Calculated properties

The reaction butanal → C4H8O* (in which the surface's O-Si bond parts) on amorphous SiO2 with 4.1 OH per nm² (1.45 nm² cell) was studied in ωB97M-V//r2SCAN+rVV10 (remark: r2SCAN+rVV10 missed its lab check on barriers; one patch of a glass that a learned potential made; the slab has a lower form), where its transition-state energy relative to the adsorbed state equals 1.96 eV and its ETS − E(separated reactants) equals 0.77 eV. The reaction Si2H5* → SiH* + SiH4(g) (elimination from an adsorbed fragment; the group's SiH3 leaves with one of its own H atoms) at the two atoms of one dimer (Si-Si2H5 and Si-H) on 2×1-reconstructed Si(001), otherwise H-terminated (2.36 nm² surface cell) was studied in rev-vdW-DF2//r2SCAN+rVV10 (remark: not checked against measurements), where its activation energy equals 1.69 eV, its reverse activation barrier measured from the adsorbed final state equals 0.04 eV and its energetic span δE, max(Ej − Ei) with state j after state i, desorption included equals 1.88 eV.